Computed values

MoO2Br2* + Zn* → MoO2Br* + ZnBr* on Mo(110) (14.3 Zn/nm² precoverage), 1.12 nm² cell by rev-vdW-DF2 (remark: this method missed its lab check on clean surfaces' barriers; the clean surface's value is doubtful; the top lies below the separated reactants or products) → transition-state destabilisation relative to the clean surface, both energies referenced to the gas (positive = less stable) 3.48 eV
reaction Ru(Me-amd)2(CO)2* → Ru(CH3NC(CH3)NCH2)(Me-amd)(CO)2* + H* on Ru(0001) precovered with 5.7 CO per nm², 1.59 nm² cell, Me-amd: N,N'-dimethylacetamidinate by RPBE//rev-vdW-DF2 (remark: the clean surface was searched harder than the layer) → transition-state destabilisation relative to the clean surface, both energies referenced to the gas (positive = less stable) 2.21 eV
the reaction Ni(dmap)2* → Ni(dmap)* + dmap* on Ni/Si-terminated NiSi(111) precovered with 3.9 CH3 per nm², 1.54 nm² cell, dmap: 1-dimethylamino-2-propoxide by RPBE//rev-vdW-DF2 (remark: the barrier may be far too high, as the path may not begin at the reactant's lowest pose; the saddle has no imaginary mode on a rigid slab; the layer rearranges into a higher form than its reference, and a lower one may exist; the clean surface was searched harder than the layer; DFT didn't follow the whole path) → transition-state destabilisation relative to the clean surface, both energies referenced to the gas (positive = less stable) 4.66 eV